amorphous indium gallium zinc oxide (In:Ga:Zn = 5:1:3 in atomic ratio) with interstitial hydrogen (168-atom sample no. 4) was studied in DFT (r2SCAN) (remark: a learned potential made the glass; not checked against measurements), where its E_mean over all O sites − E_min (lowest found), charge state +1 equals 0.90 eV and its SD of the energy over all O sites, q = +1 equals 0.36 eV.
Within DFT (r2SCAN), interstitial H in amorphous In-Zn oxide (In:Zn = 1:2) (156-atom sample no. 6) (remark: a learned potential made the glass; not checked against measurements) is found to have an E_mean over all O sites − E_min (lowest found), charge state +1 of 0.75 eV and a SD of the energy over all O sites, q = +1 of 0.31 eV.
oxygen vacancy in amorphous indium–gallium–zinc oxide (In:Ga:Zn atomic ratio 1:1:4) (156-atom sample no. 2) was studied in DFT (r2SCAN) (remark: a learned potential made the glass; not checked against measurements), where its ⟨E⟩ over all locally relaxed O sites minus E of the most stable configuration found, charge state +2 equals 1.55 eV and its site-to-site standard deviation of the energy across all O sites, charge state +2, local relaxation only equals 0.75 eV.
Within DFT (r2SCAN), V_O in low-density a-InGaZnO₄ (4.75 g/cm³) (168-atom sample no. 4) (remark: a learned potential made the glass; not checked against measurements) is found to have a ⟨E⟩ over all locally relaxed O sites minus E of the most stable configuration found, charge state +2 of 1.71 eV and a site-to-site standard deviation of the energy across all O sites, charge state +2, local relaxation only of 0.75 eV.
an O vacancy in amorphous In-Ga-Zn oxide (In:Ga:Zn = 5:1:6) (162-atom sample no. 4) was studied in DFT (r2SCAN) (remark: a learned potential made the glass; not checked against measurements), where its ⟨E⟩ over all locally relaxed O sites minus E of the most stable configuration found, charge state +2 equals 1.20 eV and its site-to-site standard deviation of the energy across all O sites, charge state +2, local relaxation only equals 0.51 eV.
Within DFT (r2SCAN), hydrogen interstitial defect in a-Ga-Zn-O, Ga/Zn = 5/1 (174-atom sample no. 1) (remark: a learned potential made the glass; not checked against measurements) is found to have an E_mean over all O sites − E_min (lowest found), charge state +1 of 1.12 eV and a SD of the energy over all O sites, q = +1 of 0.47 eV.
Within DFT (r2SCAN), an O vacancy in amorphous In-Ga-Zn oxide (In:Ga:Zn = 3:2:1) (174-atom sample no. 3) (remark: a learned potential made the glass; not checked against measurements) is found to have a ⟨E⟩ over all locally relaxed O sites minus E of the most stable configuration found, charge state +2 of 1.37 eV and a site-to-site standard deviation of the energy across all O sites, charge state +2, local relaxation only of 0.77 eV.
Within DFT (r2SCAN), amorphous indium gallium zinc oxide (In:Ga:Zn = 1:1:2 in atomic ratio) with interstitial hydrogen (162-atom sample no. 6) (remark: a learned potential made the glass; not checked against measurements) is found to have an E_mean over all O sites − E_min (lowest found), charge state +1 of 0.89 eV and a SD of the energy over all O sites, q = +1 of 0.38 eV.
amorphous indium gallium zinc oxide (In:Ga:Zn = 2:3:1 in atomic ratio) with interstitial hydrogen (174-atom sample no. 3) was studied in DFT (r2SCAN) (remark: a learned potential made the glass; not checked against measurements), where its E_mean over all O sites − E_min (lowest found), charge state +1 equals 0.76 eV and its SD of the energy over all O sites, q = +1 equals 0.40 eV.
Within DFT (r2SCAN), hydrogen interstitial defect in a-In-Ga-O, In/Ga = 2/1 (180-atom sample no. 2) (remark: a learned potential made the glass; not checked against measurements) is found to have an E_mean over all O sites − E_min (lowest found), charge state +1 of 0.76 eV and a SD of the energy over all O sites, q = +1 of 0.38 eV.
an O vacancy in amorphous In-Ga oxide (In:Ga = 1:5) (180-atom sample no. 1) was studied in DFT (r2SCAN) (remark: a learned potential made the glass; not checked against measurements), where its ⟨E⟩ over all locally relaxed O sites minus E of the most stable configuration found, charge state +2 equals 1.95 eV and its site-to-site standard deviation of the energy across all O sites, charge state +2, local relaxation only equals 0.89 eV.
Within DFT (r2SCAN), interstitial H in amorphous Ga-Zn oxide (Ga:Zn = 2:1) (168-atom sample no. 3) (remark: a learned potential made the glass; not checked against measurements) is found to have an E_mean over all O sites − E_min (lowest found), charge state +1 of 1.03 eV and a SD of the energy over all O sites, q = +1 of 0.44 eV.